We ran DFT (r2SCAN) on the (100) face of BaF2O5TeW (space group #14) and found that its ionization potential is 6.26 eV.
When silver tetrachloroaurate (AgAuCl4) (space group #15) is calculated with r²SCAN+D4, the E_f is -0.57 eV atom⁻¹.
We ran DFT (r2SCAN) on MnN3Zr2 (space group #71) and found that its magnetic moment per atom is 0.00 μB per atom.
We ran DFT (r2SCAN) on the (110) face of GaO6Y3 (space group #36) (remark: on (110), O next to Y, H to O and Y) and found that its H2O dissociation barrier relative to the adsorbed molecule at the r2SCAN level is 0.05 eV and its ETS(H2O dissociation, r²SCAN) is -1.12 eV.